DFT results

CoPtNi (P3m1) | revTPSS | total magnetic moment per atom 0.9 μB/atom
LaBi2FeO6 (R3) | PBE0 | total magnetic moment per atom 0.5 μB/atom